Simulation summary

1. Nb1 Sb1 Ta1 in P4/nmm: r2SCAN density 10.27 g/cc, E$_{hull}$ (compound itself excluded from the hull) 104 meV atom⁻¹, E$_{coh}$ 5.82 eV per atom, Fermi-level density of states 0.51 per eV per atom